{"formula": "Li2PtH4", "sg": "I4/mmm, No. 139", "xc": "r2SCAN meta-GGA", "calculated lowest direct bandgap [eV]": 2.71}
{"formula": "phosphorus oxynitride", "sg": "C2, No. 5", "xc": "HSE06 hybrid DFT", "calculated lowest direct bandgap [eV]": 7.22}